Task: estimate the r²SCAN result for Hg$_3$OCl$_4$ (space group P2$_1$3, #198).
Answer: formation energy per atom -0.7 eV atom⁻¹

Q: What does r²SCAN give for In$_6$GaSn$_2$ (space group P$\bar{3}$m1, #164)?
A: The formation energy per atom is 0.1 eV atom⁻¹.

Q: What does r²SCAN give for LaTiVO$_6$ (space group P3, #143)?
A: The formation energy per atom is -3.2 eV atom⁻¹.

Q: What does r²SCAN give for SrCe(PO$_4$)$_2$ (space group C2/m, #12)?
A: The formation energy per atom is -3.0 eV atom⁻¹.

Q: What does r²SCAN+rVV10 give for KTlTaBr$_6$ (space group P$\bar{3}$1c, #163)?
A: The formation energy per atom is -1.2 eV atom⁻¹.

Task: estimate the r²SCAN+rVV10 result for C$_3$H$_4$N$_4$ (space group P2$_1$/c, #14).
Answer: formation energy per atom 0.0 eV atom⁻¹

Task: estimate the r²SCAN result for Na$_2$Mn(NH$_2$)$_4$ (space group P2$_1$/c, #14).
Answer: formation energy per atom -0.4 eV atom⁻¹

Q: What does r²SCAN give for Ta$_5$Ga$_2$Sb (space group Fmmm, #69)?
A: The formation energy per atom is -0.3 eV atom⁻¹.

Q: What does r²SCAN give for Sr$_2$Cu$_2$O$_5$ (space group Ima2, #46)?
A: The formation energy per atom is -1.7 eV atom⁻¹.

Task: estimate the r²SCAN result for RbEu(NH2)3 (space group C2/c).
Answer: formation energy per atom -0.5 eV atom⁻¹

Q: What does r²SCAN give for Ba$_2$RhPtZn$_6$ (space group Fm$\bar{3}$m, #225)?
A: The formation energy per atom is -0.5 eV atom⁻¹.

Task: estimate the r²SCAN result for NaSi$_2$BO$_6$ (space group C2/c, #15).
Answer: formation energy per atom -2.8 eV atom⁻¹